First-principles data

* an intermediate of the gas-phase ligand exchange TiBr4 + Al(CH3)2Cl → TiBr3Cl + Al(CH3)2Br, singlet, with both the old and the new bonds: PBE0-D3(BJ)//ωB97X-D3(BJ) (remark: not checked against measurements) enthalpy minus the summed enthalpies of the isolated reactants, all at 298 K -50.5 kJ mol⁻¹
* intermediate in the gas-phase formation of WH(O)F₃ and BH₂F from WOF₄ and BH₃ via ligand exchange, S = 0, new bonds formed and old bonds not yet broken: PW6B95-D3(BJ)//ωB97X-D3(BJ) (ωB97X-V for some structures) (remark: not checked against measurements) enthalpy minus the summed enthalpies of the isolated reactants, all at 298 K -51.0 kJ mol⁻¹
* reactant complex of the gas-phase oxidative addition Ru(dmbd)(CO)2 + H2O → RuH(dmbd)(OH)(CO)2, singlet; dmbd: 2,3-dimethylbutadiene: r2SCAN-D4//ωB97X-D3(BJ) (remark: not checked against measurements) enthalpy minus the summed enthalpies of the isolated reactants, all at 298 K -58.8 kJ mol⁻¹
* reactant adduct of the vapor-phase abstraction step HfCl₄ + SiH₃ → HfCl₃ + SiH₃Cl, spin-1/2 state: PW6B95-D3(BJ)//ωB97X-D3(BJ) (remark: not checked against measurements; strong spin-orbit coupling is left out) enthalpy minus the summed enthalpies of the isolated reactants, all at 298 K -28.9 kJ mol⁻¹
* an intermediate of the gas-phase reaction Hf(MeCp)2(CH3)2 + HOSiH2OSiH2OH → Hf(OSiH2OSiH2OH)(MeCp)(CH3)2 + MeCpH, singlet, whose only reacting bonds are the old H-O and the new Hf-O and the new H-C; path: direct proton transfer from the second OH; second reactant: a molecular model of a pair of neighbouring silanols; surface modeled: silica; MeCpH: 1-methylcyclopentadiene: r2SCAN-D4//ωB97X-D3(BJ) (remark: not checked against measurements) enthalpy minus the summed enthalpies of the isolated reactants, all at 298 K -58.3 kJ mol⁻¹
* reactant complex of the gas-phase reaction Ru(C2H5)Cp(CO) + SiH3OH → RuH(OSiH3)(C2H5)Cp(CO), singlet; second reactant: a molecular model of a lone silanol, in its smallest model; surface modeled: silica: PBE0-D3(BJ)//ωB97X-D3(BJ) (remark: not checked against measurements) enthalpy minus the summed enthalpies of the isolated reactants, all at 298 K -30.6 kJ mol⁻¹
* reactant complex of the gas-phase reaction Hf(N(CH3)2)3Cp + Si(OH)(NH2)3 → Hf(OSi(NH2)3)(N(CH3)2)3 + CpH, singlet; second reactant: a molecular model of a silanol on nitride; surface modeled: silicon nitride: r2SCAN-D4//ωB97X-D3(BJ) (remark: not checked against measurements) enthalpy minus the summed enthalpies of the isolated reactants, all at 298 K -36.7 kJ mol⁻¹
* prereaction complex for gas-phase formation of Nb(CH₃O)F₄ and HF from NbF₅ and CH₃OH by protonolysis, S = 0: r2SCAN-D4//ωB97X-D3(BJ) (remark: not checked against measurements) enthalpy minus the summed enthalpies of the isolated reactants, all at 298 K -92.3 kJ mol⁻¹
* complex of BCl₂I with AlClI₂ formed when BCl₃ and AlI₃ exchange ligands in the gas phase, S = 0: PBE0-D3(BJ)//ωB97X-D3(BJ) (remark: not checked against measurements) enthalpy minus the summed enthalpies of the isolated reactants, all at 298 K -19.0 kJ mol⁻¹
* reactant-side complex (gas-phase addition, MoO₂F₂ + HCHO → Mo(HCOO)(OH)F₂), S = 0: r2SCAN-D4//ωB97X-D3(BJ) (remark: not checked against measurements) enthalpy minus the summed enthalpies of the isolated reactants, all at 298 K -46.1 kJ mol⁻¹
* product complex of the gas-phase reaction Hf(CH3)2Cp2 + SiCl(OSiH3)3 → Hf(CH3)Cp2Cl + Si(CH3)(OSiH3)3, singlet; second reactant: a molecular model of a chloride; surface modeled: silica: PW6B95-D3(BJ)//ωB97X-D3(BJ) (remark: not checked against measurements) enthalpy minus the summed enthalpies of the isolated reactants, all at 298 K -152.1 kJ mol⁻¹
* intermediate in the gas-phase formation of Rh(CH₂CHCH₂)₂(C₂H₅) and Al(CH₂CHCH₂)(C₂H₅)₂ from Rh(CH₂CHCH₂)₃ and Al(C₂H₅)₃ via ligand exchange, S = 0, new bonds formed and old bonds not yet broken: PW6B95-D3(BJ)//ωB97X-D3(BJ) (remark: not checked against measurements) enthalpy minus the summed enthalpies of the isolated reactants, all at 298 K -16.3 kJ mol⁻¹
* reactant-side complex (MoCl₅ + SiF(OSiH₃)₃ → MoCl₄F + SiCl(OSiH₃)₃, gas phase), doublet; second reactant: a molecular model of a fluoride; surface modeled: silica: ωB97M-V//ωB97X-D3(BJ) (remark: not checked against measurements) enthalpy minus the summed enthalpies of the isolated reactants, all at 298 K -35.8 kJ mol⁻¹
* the reactant complex of the gas-phase oxidative addition Ru(C6H6) + CH3OH → RuH(C6H6)(CH3O), triplet: ωB97M-V//ωB97X-D3(BJ) (ωB97X-V for some structures) (remark: not checked against measurements) enthalpy minus the summed enthalpies of the isolated reactants, all at 298 K -57.9 kJ mol⁻¹
* the product complex of the gas-phase abstraction MoF6 + SiH3 → MoF5 + SiH3F, doublet: ωB97M-V//ωB97X-D3(BJ) (remark: not checked against measurements) enthalpy minus the summed enthalpies of the isolated reactants, all at 298 K -329.2 kJ mol⁻¹
* complex of GaClF₂ with BCl₂F formed when GaF₃ and BCl₃ exchange ligands in the gas phase, S = 0: PBE0-D3(BJ)//ωB97X-D3(BJ) (remark: not checked against measurements) enthalpy minus the summed enthalpies of the isolated reactants, all at 298 K -122.3 kJ mol⁻¹